Computed values

With DFT (r2SCAN), we obtain for CaAl$_{2}$Ge$_{2}$O$_{8}$(0001) (P-3, #147) (outermost layer a half layer of Ca, subsurface 3 O) a directionally averaged tensile surface stress of -2.8 N/m.
With r2SCAN+rVV10, we obtain for Hg$_{3}$CdTe$_{4}$(210) (P-43m, #215) (outermost layer a half layer of Hg, subsurface 2 Te) a directionally averaged tensile surface stress of 0.2 N/m.
Calculations on the (011) surface of Y2Ni2Sn (Immm) (ending in YNi over Sn) with DFT (r2SCAN) yield a directionally averaged tensile surface stress of 0.9 N/m.
With DFT (r2SCAN), we obtain for Hf$_{2}$(CN$_{2}$)N$_{2}$(01-11) (P-3m1, #164) (outermost layer N, subsurface N and Hf$_{2}$C) a directionally averaged tensile surface stress of 3.1 N/m.
With DFT (r2SCAN), we obtain for L21 GdAg$_{2}$In(100) (outermost layer a half layer of Ag, subsurface GdIn) a directionally averaged tensile surface stress of 1.1 N/m.
With DFT (r2SCAN), we obtain for Tm$_{2}$OS$_{2}$(001) (P2$_{1}$/c, #14) (outermost layer S, subsurface S and O) (remark: 4f levels left out) a directionally averaged tensile surface stress of 0.5 N/m.
With DFT (r2SCAN), we obtain for the (10-10) surface of Zr4SiC3 (P63/mmc) (ending in Si (out of Zr2SiC2) over 2 Zr (out of Zr4C2), 2 C (out of Zr2SiC2), Zr2Si (out of Zr2SiC2), Zr2C2 (out of Zr4C2), Zr2C2 (out of Zr2SiC2) and Zr2SiC2) a directionally averaged tensile surface stress of 1.5 N/m.
With DFT (r2SCAN), we obtain for the (100) surface of HfZrAu4 (P4/mmm) (ending in half a plane of ZrAu2 over HfAu2) a directionally averaged tensile surface stress of 1.7 N/m.
Calculations on Y$_{2}$FeGaC(110) (P4/mmm, #123) (outermost layer a half layer of Y, subsurface FeGaC) with DFT (r2SCAN) yield a directionally averaged tensile surface stress of 0.7 N/m.
Calculations on La$_{5}$Sn$_{3}$C(11-22) (P6$_{3}$/mcm, #193) (outermost layer Sn, subsurface 2 La) with DFT (r2SCAN) yield a directionally averaged tensile surface stress of 0.7 N/m.
Calculations on the (001) surface of TlI (Cmcm) (ending in TlI over TlI) with r2SCAN+rVV10 yield a directionally averaged tensile surface stress of 0.3 N/m.
Calculations on LaPt(110) (Cmcm, #63) (outermost layer La, subsurface Pt) with DFT (r2SCAN) yield a directionally averaged tensile surface stress of 1.3 N/m.